SiO$_{2}$ (silica) [C2/m, monoclinic] by PBEsol → ΔE vs. anatase 45.18 meV per atom